Compound  Space group  Functional  Remark  Result
orthorhombic ordered HgSe0.6Te0.4  No. 44  HSE06 hybrid DFT  -  calculated VBM–CBM gap 0.00 eV
trigonal ordered Sn1.5Si1.5Pb  No. 156  HSE06 hybrid DFT  doubtful: it includes the strain energy of another functional's geometry  formation energy 0.29 eV/atom
In5P2BiSb2  R3m  SevenNet-0 (machine-learned potential)  -  lowest zone-center optical phonon frequency (negative if imaginary) 21.39 cm^-1
Co2CuAl3  P3m1  SevenNet-0 (machine-learned potential)  -  shear modulus (VRH average) 35.85 GPa; Young's modulus E in the Hill approximation 97.34 GPa; elastic stiffness constant C11 171.8 GPa; elastic stiffness constant C12 98.75 GPa; elastic stiffness constant C13 71.70 GPa; elastic stiffness constant C33 198.5 GPa